We ran r²SCAN+rVV10 on a surface Ge atom (bonded to H and 2 Ge, and to C of the adsorbate; 0.1 Å above the adsorbate-free surface's top heavy atom) beside reacted InMe3 (split into C2H6In (on Ge) and CH3 (on Ge)) on hydrogen-passivated Ge(100)-2×1 surface with a single H on every dimer atom (coverage 0.78 × 10¹⁴ cm⁻²) (remark: other products may be lower) and found that its d(Ge–H) is 1.54 Å, its d_Ge-Ge is 2.44 Å and its r(Ge_surf–C_ads) is 1.98 Å.